compound; case; functional; remark; initial-state O 1s binding-energy shift (relative to its element's mean in the defect-free film) [eV]; initial-state O 1s binding-energy shift (relative to the same atom without the defect) [eV]
low-density a-InGaZnO₄ model with ρ = 5.24 g·cm⁻³; "O atom (bonded to 1 In and 3 Zn; 2.97 Å from the defect) at an O vacancy (charge +2; the missing O was bonded to 1 In, 1 Ga and 1 Zn; nearest metals In at 2.2 Å, Zn at 2.2 Å, Ga at 2.8 Å, Zn at 3.1 Å and In at 3.5 Å)"; r2SCAN; "not checked against measurements; a learned potential made the glass; includes a lasting rearrangement of the glass; without the cell's charged background, about 0.2 eV higher per unit of positive charge; with the core hole its sign may differ"; 0.65; 0.39